{"compound": "amorphous InGaZnO4", "system": "reaction In-O + H2O → In-OH + H-O of one molecule with one In-O bond, at one 2.27 Å bond picked as typical, with the attacked In bonded to 6 O, and the leaving O to 2 Ga, 1 Zn and 1 In at angles of 95°, 96° and 96° to the bond, in the product", "method": "r2SCAN+rVV10", "remark": "a learned potential made the glass; other bonds change too; the attacked bond doesn't fully break", "separation between the In under attack and the departing O [Å]": 2.46, "separation between the In under attack and the incoming molecule's O [Å]": 2.49, "O(molecule)–H(transferred) distance [Å]": 4.18, "distance between the leaving O and the transferred H [Å]": 1.03}